First-principles data

At the optB88-vdW level, the (10-10) surface of ScAl2 [P63/mmc] (13.8 Å film) shows a WF of 3.73 eV.
According to PBEsol+DMFT, neutral H at an interstitial site in Co3NPd [Pm-3m] (35-atom cell) has a largest screened d-shell local moment in the paramagnetic phase of 1.097 μ_B and a largest equal-time local magnetic moment of any d shell of 1.702 μ_B.
At the AM05 level, a neutral Ta antisite on the W site (next to 8 Ta) in Ta7W5 [Cmmm] (24-atom cell) shows a DOS near E_F (about ±0.4 eV) of 0.874 states/eV per atom.
At the r2SCAN level, C4HfSiZr2(11-20) surface [P3m1] (3.4 Å film) shows an ionization energy of 3.84 eV.
According to PBEsol, Al2Ga2RhRu3Ta4 [Imm2] (remark: doubtful: it relaxed to a cell whose proportions differ from the given one's by over 8%) has a volume of 14.9 Å^3/atom.
According to r2SCAN, C2Hf2Ti(100) surface [C2/m] (9.5 Å film) has a γ_surf of 2.79 J/m^2.
According to HSE06, a neutral N interstitial in Hf2MoGa5 [I4/mmm] (32-atom cell) has a DOS near E_F (about ±0.4 eV) of 0.367 states/eV per atom.
At the HSE06 level, Ti4CuNiAl6 [P-3m1] shows a DOS near E_F (about ±0.4 eV) of 0.367 states/eV per atom, a near-E_F spin polarization of -30.17 % and a largest local magnetic moment (spin contribution) of 1.033 μ_B.
At the PBEsol level, a neutral C vacancy defect (site 3 of 3) in C4O3Ti8 [C2/m] (30-atom cell, from the pure elements) shows a ΔE_f of 1.35 eV.
According to r2SCAN, BaCaCoMnO5 [I4/mmm] has a heat of formation of -2.38 eV/atom.
According to SOGGA, Ga6N5Sb [Pm] has a DOS near E_F (about ±0.4 eV) of 0.121 states/eV per atom.
According to rev-vdW-DF2, AlGaIn4Se4Te2 [Cm] (remark: doubtful: the gap is so narrow that the bands may be inverted) has a harmonic average of the effective mass of holes over crystal directions of 0.112 mₑ.